How well do first-principles methods describe Sr3MgTa2O9 (P-3m1)?

Static dielectric constant: calculated: DFT (r2SCAN) 42.1 | lab: 22 (ceramic, at microwave frequency)